Computed values

HSE predicts that a N substitutional on O in HfZrO4 (HZO) in Pc, #7 (polar orthorhombic phase, Hf and Zr in alternate (001) planes, charge 0, spin 1/2, on the O site with 2 Hf and 1 Zr at a mean 2.11 Å, about C1 symmetry, nucleus: O with 2 Hf at 2.04 to 2.16 Å and 1 Zr at 2.15 Å, 2.67 Å from the atom with the most spin) (remark: this charge is never the stable one) has a ¹⁷O HFC principal value Aii (lowest in magnitude) of -7.53 MHz, an oxygen-17 hyperfine interaction tensor eigenvalue with the middle absolute value of -7.59 MHz, a ¹⁷O HFC principal value Aii (greatest in magnitude) of -30.1 MHz and a core-polarisation term of the isotropic ¹⁷O HFCC of 6.07 MHz. HSE gives a Cr substitutional on Hf in monoclinic hafnium oxide (charge 0, spin 1, about C1 symmetry, nucleus: O with 1 Cr at 1.89 Å and 2 Hf at 2.06 Å, 1.89 Å from the atom with the most spin) a ¹⁷O HFC principal value Aii (lowest in magnitude) of -0.61 MHz, an oxygen-17 hyperfine interaction tensor eigenvalue with the middle absolute value of -4.85 MHz, a ¹⁷O HFC principal value Aii (greatest in magnitude) of 9.37 MHz and a core-polarisation term of the isotropic ¹⁷O HFCC of 0.31 MHz. HSE predicts that Mg on Zn's site next to a vacancy of Zn in wurtzite ZnO in P63mc (charge -1, spin 1/2, about Cs symmetry, nucleus: O with 3 Zn at 2.00 to 2.01 Å, with the most spin) has a ¹⁷O HFC principal value Aii (lowest in magnitude) of 69.4 MHz, an oxygen-17 hyperfine interaction tensor eigenvalue with the middle absolute value of 69.5 MHz, a ¹⁷O HFC principal value Aii (greatest in magnitude) of -306 MHz and a core-polarisation term of the isotropic ¹⁷O HFCC of 108 MHz. HSE gives an As substitutional on Al in α-alumina (charge -1, spin 1/2, about C3 symmetry, nucleus: O with 3 Al at 1.82 to 1.92 Å and 1 As at 1.98 Å, 1.98 Å from the atom with the most spin, mean of 3 alike) a ¹⁷O HFC principal value Aii (lowest in magnitude) of -6.45 MHz, an oxygen-17 hyperfine interaction tensor eigenvalue with the middle absolute value of 7.33 MHz, a ¹⁷O HFC principal value Aii (greatest in magnitude) of 9.36 MHz and a core-polarisation term of the isotropic ¹⁷O HFCC of 2.46 MHz. HSE gives H in an interstitial position paired with a N substitutional on O in rutile germanium dioxide (charge +1, spin 1/2, about Cs symmetry, nucleus: O with 3 Ge at 1.89 to 1.92 Å and 1 H at 2.14 Å, 2.67 Å from the atom with the most spin, mean of 2 alike) a ¹⁷O HFC principal value Aii (lowest in magnitude) of -3.64 MHz, an oxygen-17 hyperfine interaction tensor eigenvalue with the middle absolute value of -3.95 MHz, a ¹⁷O HFC principal value Aii (greatest in magnitude) of -15.1 MHz and a core-polarisation term of the isotropic ¹⁷O HFCC of 2.63 MHz. HSE predicts that F in an interstitial position paired with a F substitutional on O in alpha-quartz silica (charge -1, spin 1/2, about C1 symmetry, nucleus: O with 2 Si at 1.60 to 1.65 Å, 1.65 Å from the atom with the most spin) (remark: this charge is never the stable one) has a ¹⁷O HFC principal value Aii (lowest in magnitude) of -43.5 MHz, an oxygen-17 hyperfine interaction tensor eigenvalue with the middle absolute value of -45.0 MHz, a ¹⁷O HFC principal value Aii (greatest in magnitude) of -91.9 MHz and a core-polarisation term of the isotropic ¹⁷O HFCC of 11.9 MHz. HSE predicts that a missing Si atom in sinoite (disilicon dinitride oxide) (charge -1, spin 1/2, about C1 symmetry, nucleus: O with 2 Si at 1.63 to 1.81 Å, 3.05 Å from the atom with the most spin) (remark: this charge is never the stable one) has a ¹⁷O HFC principal value Aii (lowest in magnitude) of -4.45 MHz, an oxygen-17 hyperfine interaction tensor eigenvalue with the middle absolute value of -4.48 MHz, a ¹⁷O HFC principal value Aii (greatest in magnitude) of -10.8 MHz and a core-polarisation term of the isotropic ¹⁷O HFCC of 1.47 MHz. HSE gives As on O's site in beta-Ga2O3 in C2/m (charge +2, spin 1/2, on the O site with 3 Ga at a mean 1.91 Å, about C1 symmetry, nucleus: O with 3 Ga at 1.86 to 1.96 Å, 2.66 Å from the atom with the most spin) (remark: this charge is never the stable one) a ¹⁷O HFC principal value Aii (lowest in magnitude) of -29.0 MHz, an oxygen-17 hyperfine interaction tensor eigenvalue with the middle absolute value of -29.4 MHz, a ¹⁷O HFC principal value Aii (greatest in magnitude) of -64.5 MHz and a core-polarisation term of the isotropic ¹⁷O HFCC of 9.32 MHz. HSE predicts that interstitial O in cubic Y2O3 in Ia-3 (charge -1, spin 1/2, about C1 symmetry, nucleus: O with 4 Y at 2.26 to 2.46 Å and 1 O at 2.29 Å, part of the defect and with the most spin) (remark: this charge is never the stable one) has a ¹⁷O HFC principal value Aii (lowest in magnitude) of 57.1 MHz, an oxygen-17 hyperfine interaction tensor eigenvalue with the middle absolute value of 58.4 MHz, a ¹⁷O HFC principal value Aii (greatest in magnitude) of -252 MHz and a core-polarisation term of the isotropic ¹⁷O HFCC of 88.2 MHz. HSE predicts that Ti on In's site next to a vacancy of In in bixbyite In2O3 in Ia-3 (charge -1, spin 1/2, on the In site with 6 O at a mean 2.18 Å and the In site with 6 O at a mean 2.19 Å, about C1 symmetry, nucleus: O with 4 In at 2.17 to 2.25 Å, 2.72 Å from the atom with the most spin) (remark: this charge is never the stable one) has a ¹⁷O HFC principal value Aii (lowest in magnitude) of 3.79 MHz, an oxygen-17 hyperfine interaction tensor eigenvalue with the middle absolute value of 4.00 MHz, a ¹⁷O HFC principal value Aii (greatest in magnitude) of -22.4 MHz and a core-polarisation term of the isotropic ¹⁷O HFCC of 7.30 MHz. HSE predicts that Li on Zn's site in InGaZnO4 in P2/m (Ga and Zn ordered in rows, charge 0, spin 1/2, about C1 symmetry, nucleus: O with 2 Ga at 1.86 to 2.12 Å and 2 Zn at 2.03 to 2.04 Å, 2.64 Å from the atom with the most spin) has a ¹⁷O HFC principal value Aii (lowest in magnitude) of 3.91 MHz, an oxygen-17 hyperfine interaction tensor eigenvalue with the middle absolute value of 4.12 MHz, a ¹⁷O HFC principal value Aii (greatest in magnitude) of -25.1 MHz and a core-polarisation term of the isotropic ¹⁷O HFCC of 8.00 MHz. HSE gives O in an interstitial position paired with O in an interstitial position in 4H-silicon carbide (4H polytype, charge -1, spin 1/2, about C1 symmetry, nucleus: O with 1 C at 1.42 Å and 2 Si at 1.63 to 2.10 Å, part of the defect, 3.0 Å from the atom with the most spin) (remark: this charge is never the stable one) a ¹⁷O HFC principal value Aii (lowest in magnitude) of 0.82 MHz, an oxygen-17 hyperfine interaction tensor eigenvalue with the middle absolute value of 1.89 MHz, a ¹⁷O HFC principal value Aii (greatest in magnitude) of 2.15 MHz and a core-polarisation term of the isotropic ¹⁷O HFCC of 0.02 MHz.